Calculated properties

When the initial uptake of tetrakis(dimethylamido)hafnium after the inhibitor (dimethylamino)trimethylsilane (100 Pa; a full layer wherever it stays) on Mo(110) (clean) vs. a-HfO2 (6.7 OH nm⁻²) (precursor at 10 Pa) is calculated with transition-state theory on r2SCAN+rVV10 (no better than guessing on published processes) (remark: this method missed its lab check on sticking probabilities; first steps on ideal surfaces, not a film's selectivity; one patch of a glass that a learned potential made; the limits are for a further step that takes 1 s or no time; this approach missed its lab check on selectivity; uptake on HfO2 is rough; uptake on Mo(110) may be too high), the lower limit of log10 of the uptake rate on Mo(110) over that on HfO2 (150 °C) is -9.1, the lower limit of log10 of the uptake rate on Mo(110) over that on HfO2 (250 °C) is -7.2, the upper limit of log10 of the uptake rate on Mo(110) over that on HfO2 (150 °C) is 3.8 and the upper limit of log10 of the uptake rate on Mo(110) over that on HfO2 (250 °C) is 3.5.